First-principles data

Task: estimate the r2SCAN+rVV10 result for a surface Nb atom (bonded to 14 Nb; 2.2 Å below the surface's top heavy atom; one of 16 alike) of bare Nb(110).
Answer: smallest bond length d(Nb–Nb) 2.78 Å and length of the longest niobium–niobium bond 3.30 Å